According to DFT-PBEsol, the (110) surface of RhCoZnSn (F-43m) (4.3 Å film) has a work function of 4.60 eV.
At the SCAN+rVV10 level, the (10-10) Ga2Ni3Sc surface (P63/mmc) (t_film = 10.5 Å) shows a work function of 4.60 eV.